Computed values

At the SCAN level, AlInO6Sc2 [R3, rhombohedral] (R3 order with 100% unlike pairs) (remark: doubtful: it includes the strain energy of another functional's geometry) shows a relative energy vs. the R3 ordering with 54% heteroatomic pairs of 10.49 meV per atom.